{"formula": "KZnNpO5", "sg": "C2/c", "xc": "DFT (r2SCAN)", "electric field gradient (EFG) Vzz at potassium nuclei [×10²¹ V/m²]": 3.31, "ηQ(K)": 0.36, "modulus of the potassium nuclear quadrupole coupling e²Qq/h [MHz]": 4.83, "position of the highest-frequency peak in the potassium NQR spectrum [MHz]": 2.47, "electric field gradient (EFG) Vzz at zinc nuclei [×10²¹ V/m²]": 1.73, "ηQ(Zn)": 0.48}
{"formula": "Sr2MnSnO6 (strontium manganese tin oxide)", "sg": "#123", "xc": "r2SCAN+U", "E_f [eV per atom]": -2.50}
{"formula": "F4 Mg1 O4 V3", "sg": "#6", "xc": "r2SCAN+U", "magnetization [T]": 0.42}
{"formula": "Nb3WB4 (niobium tungsten boride)", "sg": "#6", "xc": "DFT (r2SCAN)", "optical dielectric constant (real part, 633 nm)": 2.9, "imaginary relative permittivity (2nk) at 633 nm": 21}
{"formula": "RbMn3AlO8 (rubidium manganese aluminum oxide)", "sg": "#8", "xc": "r2SCAN+U shifted to the HSE06 gap", "refractive index for 589 nm light polarised at an angle of 58° to the a-axis": 2.37, "589 nm refractive index for polarization 13° off the c-axis": 2.46, "refractive index along the b axis at 589 nm": 2.54}
{"formula": "HfCoRu2B (hafnium cobalt ruthenium boride)", "sg": "#123", "xc": "DFT (r2SCAN)", "ρλ along the worst axis [×10⁻¹⁶ Ω m²]": 19.9}
{"formula": "Ca4SiP", "sg": "P4/mmm", "xc": "DFT (r2SCAN)", "NN Ca–P separation [Å]": 3.02, "NN Ca–Si separation [Å]": 3.03}
{"formula": "C22H4F10N4O2", "sg": "P-1", "xc": "r2SCAN with spin–orbit coupling", "spin splitting of the valence band [meV]": 0.00, "linear-in-k valence-band spin-splitting parameter [eV Å]": 0.00, "SOC-induced conduction-band spin splitting [meV]": 0.00, "conduction-band spin-splitting coefficient α [eV Å]": 0.00}
{"formula": "As1 Cu2 O4", "sg": "#141", "xc": "r2SCAN+U", "average Bader volume of Cu [Å³]": 10.4, "average Bader volume of As [Å³]": 7.9, "average Bader volume of O [Å³]": 12.3}
{"formula": "RbBiBe2Cl8", "sg": "R-3", "xc": "r2SCAN+rVV10", "average Bader volume of Rb [Å³]": 27.9, "average Bader volume of Bi [Å³]": 20.3, "average Bader volume of Be [Å³]": 1.8, "average Bader volume of Cl [Å³]": 30.4}
{"formula": "CsMnTiBr6", "sg": "C2", "xc": "r2SCAN+U+rVV10", "average Bader volume of Cs [Å³]": 39.5, "average Bader volume of Mn [Å³]": 12.2, "average Bader volume of Ti [Å³]": 10.4, "average Bader volume of Br [Å³]": 38.1}
{"formula": "Ba2 Cl1 F1 O1", "sg": "#156", "xc": "r2SCAN+rVV10", "E_f [eV per atom]": -3.34}